Crystal  Case  Theory  Remark  lg of the substrate-to-substrate uptake rate ratio, Ru(0001) divided by SiO₂, T = 150 °C  lg of the substrate-to-substrate uptake rate ratio, Ru(0001) divided by SiO₂, T = 250 °C  lg of the substrate-to-substrate uptake rate ratio, Ru(0001) divided by SiO₂, T = 350 °C
clean Ru(0001) vs. amorphous SiO₂ with 4.1 OH/nm²  initial uptake of tris(dimethylamino)silane after the inhibitor aniline (100 Pa; a full layer wherever it stays), gas-phase precursor at a pressure of 10 Pa  transition-state theory on r2SCAN+rVV10 (no better than guessing on published processes)  this method missed its lab check on sticking probabilities; first steps on ideal surfaces, not a film's selectivity; one patch of a glass that a learned potential made; the slab has a lower form; this approach missed its lab check on selectivity; uptake on Ru(0001) is rough  1.6  2.0  1.7